orthorhombic SrIr₂In₈ (Pbam) by r2SCAN meta-GGA -> mean Bader basin volume (Sr) 20.3 Å³, mean Bader basin volume (Ir) 23.7 Å³, mean Bader basin volume (In) 22.9 Å³
tetragonal NH₄CuCl₃ (P4̄m2) by r2SCAN+U -> mean Bader basin volume (N) 14.2 Å³, mean Bader basin volume (H) 2.8 Å³, mean Bader basin volume (Cu) 10.5 Å³, mean Bader basin volume (Cl) 26.0 Å³
tetragonal La₂Pd₄Ga₃Bi (P4̄m2) by r2SCAN meta-GGA -> mean Bader basin volume (La) 22.6 Å³, mean Bader basin volume (Pd) 22.1 Å³, mean Bader basin volume (Ga) 16.7 Å³, mean Bader basin volume (Bi) 25.2 Å³
AcIBr2 (Cmcm) by r2SCAN+rVV10 -> mean Bader basin volume (Ac) 24.6 Å³, mean Bader basin volume (I) 45.0 Å³, mean Bader basin volume (Br) 32.9 Å³
orthorhombic SrNi (Cmcm) by r2SCAN meta-GGA -> mean Bader basin volume (Sr) 22.8 Å³, mean Bader basin volume (Ni) 28.8 Å³
hexagonal Zr₅AgSb₃ (P6₃/mcm) by r2SCAN meta-GGA -> mean Bader basin volume (Zr) 16.6 Å³, mean Bader basin volume (Ag) 21.6 Å³, mean Bader basin volume (Sb) 29.5 Å³
Ba3U2VO9 (P-3m1) by r2SCAN+U -> mean Bader basin volume (Ba) 23.5 Å³, mean Bader basin volume (U) 14.8 Å³, mean Bader basin volume (V) 9.5 Å³, mean Bader basin volume (O) 14.0 Å³
triclinic C₉H₂₃N₃Si (P1̄) by r2SCAN+rVV10 -> mean Bader basin volume (N) 10.8 Å³, mean Bader basin volume (H) 7.0 Å³, mean Bader basin volume (Si) 4.6 Å³, mean Bader basin volume (C) 9.8 Å³
tetragonal Pd₆AuGe (P4/mmm) by r2SCAN meta-GGA -> mean Bader basin volume (Pd) 15.1 Å³, mean Bader basin volume (Au) 17.6 Å³, mean Bader basin volume (Ge) 13.2 Å³
tetragonal TiTa₂Pt (P4₂/mmc) by r2SCAN meta-GGA -> mean Bader basin volume (Ti) 11.1 Å³, mean Bader basin volume (Ta) 15.9 Å³, mean Bader basin volume (Pt) 24.2 Å³
ThMn12-type YFe₁₂ by r2SCAN meta-GGA -> mean Bader basin volume (Y) 14.3 Å³, mean Bader basin volume (Fe) 13.1 Å³
LaEuAu2 (P21/m) by r2SCAN meta-GGA -> mean Bader basin volume (La) 24.0 Å³, mean Bader basin volume (Eu) 21.6 Å³, mean Bader basin volume (Au) 31.9 Å³
Rb2CeAcS4 (P2/m) by r2SCAN+rVV10 -> mean Bader basin volume (Rb) 28.8 Å³, mean Bader basin volume (Ce) 21.1 Å³, mean Bader basin volume (Ac) 25.0 Å³, mean Bader basin volume (S) 36.2 Å³
monoclinic Pd₄Cu₂Ag₃ (C2/m) by r2SCAN meta-GGA -> mean Bader basin volume (Pd) 16.1 Å³, mean Bader basin volume (Cu) 12.0 Å³, mean Bader basin volume (Ag) 15.4 Å³
Ba2Ag3Zn4Al (P-4m2) by r2SCAN meta-GGA -> mean Bader basin volume (Ba) 27.1 Å³, mean Bader basin volume (Ag) 25.3 Å³, mean Bader basin volume (Zn) 20.5 Å³, mean Bader basin volume (Al) 19.2 Å³
tetragonal Y₄ZrRh₃ (I4/mcm) by r2SCAN meta-GGA -> mean Bader basin volume (Y) 16.8 Å³, mean Bader basin volume (Zr) 17.9 Å³, mean Bader basin volume (Rh) 31.4 Å³
Rh5Ir4Zn (P4/mmm) by r2SCAN meta-GGA -> mean Bader basin volume (Rh) 13.6 Å³, mean Bader basin volume (Ir) 14.9 Å³, mean Bader basin volume (Zn) 11.1 Å³
LiCaCrF6 (P-31c) by r2SCAN+U -> mean Bader basin volume (Li) 2.9 Å³, mean Bader basin volume (Ca) 12.0 Å³, mean Bader basin volume (Cr) 7.4 Å³, mean Bader basin volume (F) 14.6 Å³
monoclinic C₈H₇N₃O (P2₁/c) by r2SCAN+rVV10 -> mean Bader basin volume (C) 9.9 Å³, mean Bader basin volume (H) 5.4 Å³, mean Bader basin volume (O) 16.5 Å³, mean Bader basin volume (N) 14.0 Å³
Mg2ZrRh (I4/mmm) by r2SCAN meta-GGA -> mean Bader basin volume (Mg) 12.6 Å³, mean Bader basin volume (Zr) 23.9 Å³, mean Bader basin volume (Rh) 28.9 Å³
triclinic Cs₂U₃O₈(TeO₃)₂ (P1̄) by r2SCAN meta-GGA -> mean Bader basin volume (Cs) 37.1 Å³, mean Bader basin volume (U) 14.5 Å³, mean Bader basin volume (Te) 23.0 Å³, mean Bader basin volume (O) 16.8 Å³
Ba2Ir3Sn5 (Ibam) by r2SCAN meta-GGA -> mean Bader basin volume (Ba) 25.0 Å³, mean Bader basin volume (Ir) 26.5 Å³, mean Bader basin volume (Sn) 22.8 Å³
cubic TiNbFeCo (F4̄3m) by r2SCAN meta-GGA -> mean Bader basin volume (Ti) 9.9 Å³, mean Bader basin volume (Nb) 14.7 Å³, mean Bader basin volume (Fe) 15.7 Å³, mean Bader basin volume (Co) 15.4 Å³
monoclinic FrHS₂O₆F₂ (C2/c) by r2SCAN meta-GGA -> mean Bader basin volume (Fr) 41.1 Å³, mean Bader basin volume (H) 1.1 Å³, mean Bader basin volume (S) 3.8 Å³, mean Bader basin volume (O) 18.8 Å³, mean Bader basin volume (F) 16.5 Å³
orthorhombic TbCoGe (Pnma) by r2SCAN meta-GGA -> mean Bader basin volume (Tb) 16.8 Å³, mean Bader basin volume (Co) 15.6 Å³, mean Bader basin volume (Ge) 21.0 Å³
monoclinic Hf₂IrPd (C2/m) by r2SCAN meta-GGA -> mean Bader basin volume (Hf) 13.6 Å³, mean Bader basin volume (Ir) 23.5 Å³, mean Bader basin volume (Pd) 22.3 Å³
monoclinic (N₂H₅)(N₅) (P2₁/c) by r2SCAN+rVV10 -> mean Bader basin volume (N) 12.5 Å³, mean Bader basin volume (H) 2.7 Å³
monoclinic Rb₂US₃ (C2/m) by r2SCAN+rVV10 -> mean Bader basin volume (Rb) 27.8 Å³, mean Bader basin volume (U) 20.4 Å³, mean Bader basin volume (S) 33.7 Å³
Rb2S2 (Immm) by r2SCAN+rVV10 -> mean Bader basin volume (Rb) 29.3 Å³, mean Bader basin volume (S) 36.7 Å³
monoclinic Fe₃CoPt₆ (P2₁/m) by r2SCAN meta-GGA -> mean Bader basin volume (Fe) 9.8 Å³, mean Bader basin volume (Co) 10.2 Å³, mean Bader basin volume (Pt) 17.0 Å³
tetragonal HfZrPd (P4/nmm) by r2SCAN meta-GGA -> mean Bader basin volume (Hf) 17.2 Å³, mean Bader basin volume (Zr) 17.6 Å³, mean Bader basin volume (Pd) 22.9 Å³
Ba2O(OH)2 (C2/m) by r2SCAN meta-GGA -> mean Bader basin volume (Ba) 25.3 Å³, mean Bader basin volume (O) 17.6 Å³, mean Bader basin volume (H) 2.0 Å³